r2SCAN+rVV10 predicts that neutral Rh on the Ni site in Ga2NiRh4Y [No. 123] (32-atom cell, from the pure elements) (remark: doubtful: it includes the strain energy of another functional's geometry) has an E_f of 0.65 eV.

PBEsol+DMFT predicts that Ru substituting for In in zinc-blende InP [F-43m] (1 in 16) has a largest screened d-shell local moment in the paramagnetic phase of 0.327 μ_B and a highest instantaneous on-site magnetic moment of the d electrons of 1.428 μ_B.